DFT results

Compound & Symmetry & Theory & Transverse speed of sound in a polycrystal [km/s] & Elastic Debye temperature [K] \\
\hline
SnGeSi$_6$O$_{16}$ & #12 & rigid-ion Morse (force field) & 5.360 & 860.1 \\
Zr3TiRe8 & P3m1 & PET-OMat-S (machine-learned potential) & 2.073 & 269.5 \\
Ba$_3$ZrSn$_2$O$_9$ & #164 & MACE-MPA-0 (machine-learned potential) & 3.543 & 475.8 \\
Sc$_2$CN & #123 & PBE & 5.289 & 759.5 \\
Zn8Se2TeS5 & Pm & Stillinger-Weber (force field) & 2.710 & 323.4 \\
ScAl$_3$O$_6$ & #146 & PBEsol & 5.476 & 864.7 \\
MgCdInGa$_3$O$_8$ & #160 & PBEsol & 3.185 & 470.0 \\
Pd$_5$Pt$_3$ & #139 & EAM (force field) & 1.997 & 274.4 \\
MgCdGe2As4 & I-4 & LDA & 2.347 & 268.7 \\
YScInN$_3$ & #44 & PBE & 3.961 & 555.3 \\
Pd3Pt5 & I4/mmm & EAM (force field) & 1.890 & 259.0 \\
LaCu$_2$Pt$_3$ & #65 & PET-OMat-S (machine-learned potential) & 2.017 & 258.5 \\